| Formula | Case | Theory | Remark | Isotropic part of the zinc-67 hyperfine coupling [MHz] | ⁶⁷Zn dipolar hyperfine coupling T (A∥ = a_iso + 2T) [MHz] |
|---|---|---|---|---|---|
| ZnO (zinc oxide) | (Na_Zn–Na_Zn) defect complex, charge -1, spin 1/2, about Cs symmetry, nucleus: Zn with 4 O at 1.96 to 1.98 Å, 4.81 Å from the atom with the most spin, mean of 2 alike | DD-PBE0 on HSE06 geometries | the isotropic part lacks core polarization | -0.92 | 0.15 |
| GaN (gallium nitride) | (Ca_Ga–Zn_Ga) defect complex, charge -1, spin 1/2, about Cs symmetry, nucleus: Zn with 4 N at 2.00 to 2.03 Å, part of the defect, 2.03 Å from the atom with the most spin | r2SCAN on HSE06 geometries | the isotropic part lacks core polarization | -25.3 | 3.43 |